DFT results

* PdAuBi<sub>4</sub> in P2<sub>1</sub>/c, no. 14: r2SCAN+rVV10 electron occupation of the 4d subshell per palladium atom 9.3, occupied Pd 4d band center relative to the Fermi level -3.46 eV, electron occupation of the 5d subshell per gold atom 9.6, occupied Au 5d band center relative to the Fermi level -5.11 eV, electron occupation of the 6s subshell per bismuth atom 1.9, occupied Bi 6s band center relative to the Fermi level -10.99 eV
* ScZnGa6 in Cmmm: r2SCAN meta-GGA electron occupation of the 3d subshell per scandium atom 2.1, occupied Sc 3d band center relative to the Fermi level -2.27 eV, electron occupation of the 3d subshell per zinc atom 9.9, occupied Zn 3d band center relative to the Fermi level -7.92 eV, electron occupation of the 4s subshell per gallium atom 1.2, occupied Ga 4s band center relative to the Fermi level -6.06 eV
* Hf<sub>2</sub>Ni<sub>9</sub>Ga in P4/mmm, no. 123: r2SCAN meta-GGA electron occupation of the 5d subshell per hafnium atom 3.3, occupied Hf 5d band center relative to the Fermi level -3.22 eV, electron occupation of the 3d subshell per nickel atom 8.9, occupied Ni 3d band center relative to the Fermi level -1.98 eV, electron occupation of the 4s subshell per gallium atom 1.3, occupied Ga 4s band center relative to the Fermi level -7.45 eV
* NbCo<sub>2</sub>Cu in P4/mmm, no. 123: r2SCAN meta-GGA electron occupation of the 4d subshell per niobium atom 4.4, occupied Nb 4d band center relative to the Fermi level -3.44 eV, electron occupation of the 3d subshell per cobalt atom 7.9, occupied Co 3d band center relative to the Fermi level -2.20 eV, electron occupation of the 3d subshell per copper atom 9.6, occupied Cu 3d band center relative to the Fermi level -3.65 eV
* Mg<sub>3</sub>CuIn in C2/m, no. 12: r2SCAN meta-GGA electron occupation of the 3d subshell per copper atom 9.8, occupied Cu 3d band center relative to the Fermi level -3.42 eV, electron occupation of the 5s subshell per indium atom 1.5, occupied In 5s band center relative to the Fermi level -5.88 eV, electron occupation of the 5p subshell per indium atom 3.4, occupied In 5p band center relative to the Fermi level -2.62 eV
* Sr<sub>2</sub>MgNpO<sub>6</sub> in P2<sub>1</sub>/c, no. 14: r2SCAN+U electron occupation of the 6d subshell per neptunium atom 1.7, occupied Np 6d band center relative to the valence band maximum -2.93 eV, electron occupation of the 5f subshell per neptunium atom 3.6, occupied Np 5f band center relative to the valence band maximum -1.16 eV, electron occupation of the 2p subshell per oxygen atom 4.9, occupied O 2p band center relative to the valence band maximum -1.76 eV
* Gd<sub>3</sub>NbO<sub>4</sub>S<sub>3</sub> in Pna2<sub>1</sub>, no. 33: r2SCAN meta-GGA electron occupation of the 5d subshell per gadolinium atom 1.5, occupied Gd 5d band center relative to the valence band maximum -3.42 eV, electron occupation of the 4f subshell per gadolinium atom 7.1, occupied Gd 4f band center relative to the valence band maximum -3.67 eV, electron occupation of the 4d subshell per niobium atom 2.8, occupied Nb 4d band center relative to the valence band maximum -4.41 eV
* ordered ZnSnSb<sub>0.5</sub>As<sub>1.5</sub> in C2, no. 5: r2SCAN+rVV10 electron occupation of the 3d subshell per zinc atom 10, occupied Zn 3d band center relative to the valence band maximum -7.21 eV, electron occupation of the 5s subshell per tin atom 1.3, occupied Sn 5s band center relative to the valence band maximum -8.19 eV, electron occupation of the 5p subshell per tin atom 2.3, electron occupation of the 5s subshell per antimony atom 1.7
* C14H15ClO2 in P21: r2SCAN+rVV10 electron occupation of the 2p subshell per carbon atom 2.8, occupied C 2p band center relative to the valence band maximum -4.52 eV, electron occupation of the 1s subshell per hydrogen atom 0.7, occupied H 1s band center relative to the valence band maximum -5.06 eV, electron occupation of the 2p subshell per oxygen atom 4.7, occupied O 2p band center relative to the valence band maximum -3.55 eV
* BaAgInGe2 in I-4m2: r2SCAN meta-GGA electron occupation of the 5p subshell per indium atom 2.1, occupied In 5p band center relative to the Fermi level -4.32 eV, electron occupation of the 4s subshell per germanium atom 1.5, occupied Ge 4s band center relative to the Fermi level -8.81 eV, electron occupation of the 4p subshell per germanium atom 3.3, occupied Ge 4p band center relative to the Fermi level -3.03 eV
* cubic HoNi4Cd in F-43m: r2SCAN meta-GGA electron occupation of the 5d subshell per holmium atom 2.7, occupied Ho 5d band center relative to the Fermi level -2.67 eV, electron occupation of the 3d subshell per nickel atom 8.9, occupied Ni 3d band center relative to the Fermi level -1.74 eV, electron occupation of the 4d subshell per cadmium atom 9.9, occupied Cd 4d band center relative to the Fermi level -9.14 eV
* ZnCrRhO<sub>4</sub> in Imma, no. 74: r2SCAN+U electron occupation of the 2p subshell per oxygen atom 5.1, occupied O 2p band center relative to the valence band maximum -4.71 eV
* PdCu<sub>4</sub>Zn in C2/m, no. 12: r2SCAN meta-GGA electron occupation of the 4d subshell per palladium atom 9.5, occupied Pd 4d band center relative to the Fermi level -3.31 eV, electron occupation of the 3d subshell per copper atom 9.8, occupied Cu 3d band center relative to the Fermi level -2.95 eV, electron occupation of the 3d subshell per zinc atom 10, occupied Zn 3d band center relative to the Fermi level -7.62 eV
* Cu<sub>2</sub>AuAl<sub>2</sub> in C2/m, no. 12: r2SCAN meta-GGA electron occupation of the 3d subshell per copper atom 9.7, occupied Cu 3d band center relative to the Fermi level -3.79 eV, electron occupation of the 5d subshell per gold atom 9.6, occupied Au 5d band center relative to the Fermi level -6.18 eV, electron occupation of the 3p subshell per aluminum atom 2.6, occupied Al 3p band center relative to the Fermi level -4.62 eV
* Hf<sub>3</sub>Rh<sub>2</sub>CuAl<sub>3</sub> in P-62m, no. 189: r2SCAN meta-GGA electron occupation of the 5d subshell per hafnium atom 3.0, occupied Hf 5d band center relative to the Fermi level -2.74 eV, electron occupation of the 4d subshell per rhodium atom 8.3, occupied Rh 4d band center relative to the Fermi level -3.20 eV, electron occupation of the 3d subshell per copper atom 9.7, occupied Cu 3d band center relative to the Fermi level -4.15 eV
* Ti<sub>3</sub>TaRh in C2/m, no. 12: r2SCAN meta-GGA electron occupation of the 3d subshell per titanium atom 2.9, occupied Ti 3d band center relative to the Fermi level -1.59 eV, electron occupation of the 5d subshell per tantalum atom 4.2, occupied Ta 5d band center relative to the Fermi level -1.74 eV, electron occupation of the 4d subshell per rhodium atom 8.3, occupied Rh 4d band center relative to the Fermi level -3.37 eV
* Y<sub>8</sub>MnIn<sub>3</sub> in P6<sub>3</sub>mc, no. 186: r2SCAN meta-GGA electron occupation of the 5p subshell per indium atom 2.6, occupied In 5p band center relative to the Fermi level -1.74 eV
* Y<sub>5</sub>TaN<sub>6</sub> in C2/m, no. 12: r2SCAN meta-GGA electron occupation of the 4d subshell per yttrium atom 1.6, occupied Y 4d band center relative to the Fermi level -3.88 eV, electron occupation of the 5d subshell per tantalum atom 2.8, occupied Ta 5d band center relative to the Fermi level -4.65 eV, electron occupation of the 2p subshell per nitrogen atom 4.1, occupied N 2p band center relative to the Fermi level -4.14 eV
* Rb<sub>3</sub>Ac<sub>3</sub>HfO<sub>8</sub> in R-3m, no. 166: r2SCAN meta-GGA electron occupation of the 4p subshell per rubidium atom 5.9, occupied Rb 4p band center relative to the valence band maximum -10.07 eV, electron occupation of the 6d subshell per actinium atom 1.1, occupied Ac 6d band center relative to the valence band maximum -1.90 eV, electron occupation of the 5f subshell per actinium atom 0.5, occupied Ac 5f band center relative to the valence band maximum -1.32 eV
* RaPb<sub>2</sub>AtF<sub>5</sub> in P4/nmm, no. 129: r2SCAN meta-GGA electron occupation of the 2p subshell per fluorine atom 5.7, occupied F 2p band center relative to the valence band maximum -3.98 eV
* TlInP<sub>2</sub>Se<sub>6</sub> in P-1, no. 2: r2SCAN+rVV10 electron occupation of the 3p subshell per phosphorus atom 3.0, electron occupation of the 4p subshell per selenium atom 4.4, occupied Se 4p band center relative to the valence band maximum -2.32 eV
* Y<sub>3</sub>Pt<sub>4</sub>Sn<sub>4</sub> in Immm, no. 71: r2SCAN meta-GGA electron occupation of the 5p subshell per tin atom 2.9, occupied Sn 5p band center relative to the Fermi level -3.41 eV
* full-Heusler LuPd<sub>2</sub>Sn: r2SCAN meta-GGA electron occupation of the 5s subshell per tin atom 1.3, occupied Sn 5s band center relative to the Fermi level -8.09 eV, electron occupation of the 5p subshell per tin atom 2.9, occupied Sn 5p band center relative to the Fermi level -3.30 eV
* Hf<sub>3</sub>C<sub>2</sub>O in C2/m, no. 12: r2SCAN meta-GGA electron occupation of the 5d subshell per hafnium atom 2.6, occupied Hf 5d band center relative to the Fermi level -4.33 eV, electron occupation of the 2p subshell per carbon atom 3.4, occupied C 2p band center relative to the Fermi level -4.02 eV, electron occupation of the 2p subshell per oxygen atom 4.9, occupied O 2p band center relative to the Fermi level -6.99 eV